Calculated properties

Calculations on Sr4SeTe2S (space group No. 65) with HSE06 yield a formation energy from the elements of -2.1 eV atom⁻¹.